Simulation summary

According to DFT (PBEsol), Ba3 Bi2 (R-3c, No. 167) has an electron effective mass m* of 0.15 m_0.
According to hybrid DFT (HSE06), Ir1 Li1 Nb1 Tl1 (F-43m, No. 216) (at the lattice parameters of LiNbIrAl) has an electron effective mass m* of 0.38 m_0.
At the r2SCAN+D3(BJ) level, Br (Cmce, No. 64) (under an applied pressure of 4 GPa) shows an electron effective mass m* of 1.83 m_0.
At the DFT (PBEsol) level, ordered Hf0.75Zr0.25O2 (I-42m, No. 121) shows an electron effective mass m* of 0.82 m_0.